{"formula": "4H hexagonal silver", "case": "copper substitutional (Cu_Ag) (site 2 of 2), on 1 of 36 sublattice sites", "xc": "r2SCAN meta-GGA", "substitution energy E_sub [eV]": 0.43}
{"formula": "trigonal NbWIrO₉ (niobium tungsten iridium oxide)", "sg": "P3", "case": "chlorine at the oxygen position (Cl_O) (next to 1 Ir and 1 W), on 1 of 27 sublattice sites", "xc": "DFT-LDA", "remark": "doubtful: it includes the strain energy of another functional's geometry", "substitution energy E_sub [eV]": 1.05}